Q: What does derived from Berry phases for the Born charges (r²SCAN+U) give for O5 P1 W1 [Pna2₁, orthorhombic]?
A: The maximum principal-axis Born charge Z* for W is 7.10 e.